Calculated properties

α′-AlH₃, Ge dopant on an Al site (site 1 of 2), site fraction 1/18 by DFT-HSE06 (remark: doubtful: it includes the strain energy of another functional's geometry) => substitution energy E_sub 3.2 eV
monoclinic YAu₄(001) slab (C2/m, No. 12), d_slab = 9.4 Å by DFT-HSE06 => electronic density of states near the Fermi level (within about 0.2 eV) 0.294 states/eV per atom
monoclinic AcCN₂F(010) slab (P2₁/m, No. 11), d_slab = 6.2 Å by DFT-r2SCAN => γ_surf 0.8 J/m²
rhombohedral Hf₂PtNiSi₂(112̄0) slab (R3m, No. 160), d_slab = 8.3 Å by HSE12s => calculated direct band gap 0.341 eV
orthorhombic Pt₂PdB(100) slab (Cmcm, No. 63), d_slab = 6.7 Å by DFT-r2SCAN (remark: doubtful) => electronic density of states near the Fermi level (within about 0.2 eV) 0.412 states/eV per atom
rhombohedral Zn₂CrAl₃O₈ (R3̄m, No. 166), neutral Zn-on-Al antisite defect, 28-atom cell, chemical potentials of the pure elements by DFT-PBEsol => formation energy E_f 4.7 eV
tetragonal CoAgCu₄(110) slab (P4mm, No. 99), d_slab = 3.7 Å by DFT-PBEsol => electronic density of states near the Fermi level (within about 0.2 eV) 0.543 states/eV per atom, maximum local spin moment 1.849 Bohr magnetons
ScPd3Au3 (R-3), (10-11) surface, 11.8 Å film by DFT-r2SCAN => electronic density of states near the Fermi level (within about 0.2 eV) 0.407 states/eV per atom
rhombohedral Pt₃Ag(112̄0) slab (R3̄m, No. 166), d_slab = 4.1 Å by r2SCAN+SOC => work function 5.0 eV
tetragonal PtPd₉Sn₂ (P4/mmm, No. 123), Pb dopant on a Sn site, site fraction 1/8 by DFT-PBEsol => electronic density of states near the Fermi level (within about 0.4 eV) 0.917 states/eV per atom
orthorhombic KAg₃ZrSe₂S₂ (Cmm2, No. 35) by MACE-MPA-0+D3(BJ) (machine-learned potential) => volume 27 Å³ per atom
monoclinic ordered AgAlS₀.₅Se₁.₅(100) slab (C2, No. 5), d_slab = 10.8 Å by DFT-r2SCAN => valence band maximum below the vacuum level 6.5 eV